[B3LYP-D4/C-PCM with no outer waters] aqueous C10H13N2O8³⁻, singlet, protonated at amine N; ligand, in any protonation state: ethylenediaminetetraacetate: distance from the most positive H to its bonded N atom = 1.038 Å, ZPE = 646.9 kJ mol⁻¹
[B3LYP-D4/C-PCM with no outer waters] aqueous C6H20N4²⁺, singlet, protonated at amine N ×2; ligand, in any protonation state: triethylenetetramine: distance from the most positive H to its bonded N atom = 1.027 Å, ZPE = 761.0 kJ mol⁻¹
[B3LYP-D4/C-PCM with no outer waters] C₃H₅NO₃²⁻ in water, singlet; ligand, in any protonation state: L-serinate: distance from the most positive H to its bonded N atom = 1.023 Å, ZPE = 226.0 kJ mol⁻¹
[B3LYP-D4/C-PCM with no outer waters] aqueous C2H10N2²⁺, singlet, protonated at amine N ×2; ligand, in any protonation state: ethylenediamine: distance from the most positive H to its bonded N atom = 1.030 Å, ZPE = 367.7 kJ mol⁻¹
[B3LYP-D4/C-PCM with no outer waters] aqueous C4H13N3, singlet; ligand, in any protonation state: diethylenetriamine: distance from the most positive H to its bonded N atom = 1.021 Å, ZPE = 483.0 kJ mol⁻¹
[B3LYP-D4/C-PCM with no outer waters] aqueous [Ir(NH3)6]³⁺, octahedral, singlet: distance from the most positive H to its bonded N atom = 1.025 Å, ZPE = 629.1 kJ mol⁻¹, harmonic Ir–ligand symmetric stretching frequency = 518 cm-1, iridium coordination number (CN) = 6
[B3LYP-D4/C-PCM with no outer waters] aqueous CH2N5⁻, singlet; ligand, in any protonation state: 5-aminotetrazolate: distance from the most positive H to its bonded N atom = 1.018 Å, ZPE = 131.9 kJ mol⁻¹
[B3LYP-D4/C-PCM with no outer waters] C₂H₃N₃(aq), singlet, protonated at ring N; ligand, in any protonation state: 1,2,4-triazole: distance from the most positive H to its bonded N atom = 1.020 Å, ZPE = 157.5 kJ mol⁻¹
[B3LYP-D4/C-PCM with no outer waters] C₅H₉NO₂(aq), singlet, protonated at amine N; ligand, in any protonation state: L-prolinate: distance from the most positive H to its bonded N atom = 1.026 Å, ZPE = 382.3 kJ mol⁻¹
[B3LYP-D4/C-PCM with no outer waters] C₅H₇NO₄²⁻ in water, singlet; ligand, in any protonation state: L-glutamate: distance from the most positive H to its bonded N atom = 1.022 Å, ZPE = 330.0 kJ mol⁻¹
[B3LYP-D4/C-PCM with no outer waters] N₂H₅⁺ cation in water, singlet, protonated at amine N; ligand, in any protonation state: hydrazine: distance from the most positive H to its bonded N atom = 1.031 Å, ZPE = 177.8 kJ mol⁻¹
[B3LYP-D4/C-PCM with no outer waters] aqueous C6H10N3O2⁺, singlet, protonated at amine N and ring N ×2; ligand, in any protonation state: L-histidinate: distance from the most positive H to its bonded N atom = 1.021 Å, ZPE = 460.3 kJ mol⁻¹